Simulation summary

With PBEsol, we obtain for monoclinic Pd-Au-Al compound Pd₂Au₆Al (C2/m) (remark: without LO-TO splitting) a highest optical phonon frequency at Γ of 329 cm-1. With r2SCAN+rVV10, we obtain for the (110) surface of TiPd (P4/mmm) (15.8 Å film) an electronic DOS in a window of about ±0.2 eV centered on the Fermi energy of 1.295 states/eV per atom. Calculations on tetragonal In₃Al₂AsSb₄ (I4̄m2) with r2SCAN yield an E_form of -0.27 eV per atom. Calculations on monoclinic In₂GeTe₆ (C2/c) with vdW-DF2 yield a directionally averaged hole effective mass (harmonic mean) of 0.743 m₀. With r2SCAN, we obtain for a (1 1 0)-oriented tetragonal Ti₄CO surface (I4₁md) (4.9 Å film) an electronic DOS in a window of about ±0.2 eV centered on the Fermi energy of 1.127 states/eV per atom. With r2SCAN, we obtain for neutral gallium on the aluminum site in rhombohedral Ba-Ga-Al compound Ba₂GaAl (R3m) (28-atom cell) an electronic DOS in a window of about ±0.4 eV centered on the Fermi energy of 0.750 states/eV per atom. Calculations on a neutral oxygen vacancy defect (site 3 of 3) in wattersite CrHg₅O₆ (24-atom cell, from the pure elements) with PBEsol yield a formation energy of 1.39 eV. With N12, we obtain for a (0 0 1)-oriented orthorhombic Ta-W-Ru compound Ta₆W₅Ru surface (Immm) (20.3 Å film) an electron work function of 4.50 eV. Calculations on a neutral Ag vacancy (next to 10 Ag and 2 Cr) in CrAg7 (Fm-3m) (32-atom cell) with r2SCAN yield an electronic DOS in a window of about ±0.4 eV centered on the Fermi energy of 0.286 states/eV per atom, a spin polarization P close to the Fermi level of -7.05 %, a net spin magnetic moment per cell of 18.47 μ_B and a largest local spin magnetic moment μ_spin of 4.204 μ_B. With PBEsol, we obtain for a neutral Li interstitial in HfVO4 (P2/c) (24-atom cell) an electronic DOS in a window of about ±0.4 eV centered on the Fermi energy of 0.341 states/eV per atom, a spin polarization P close to the Fermi level of 98.67 %, a net spin magnetic moment per cell of 5 μ_B and a largest local spin magnetic moment μ_spin of 1.053 μ_B. With HSE06, we obtain for a (100)-oriented film of Ta-Ru-Rh compound Ta₆Ru₅Rh (about 12 Å thick ({110} on the underlying tetragonal axes), with Mn for the outermost Ru) a calculated band gap of 0.00 eV. With PBEsol, we obtain for Co substituting for Ag in delafossite AgAlO2 (R-3m) (1 in 7) a substitution energy of 0.94 eV.